Computed values

nickel (Fm-3m), solute Cd on the (111) surface, unreconstructed, with the A step (close-packed, with a square microfacet), on the vicinal (557) surface with terraces 12.0 Å wide, one Cd per 7.3 Å of step, with Cd in place of a top-layer Ni atom at the step's foot by DFT-PBEsol => magnetic moment of Cd 0.0 μB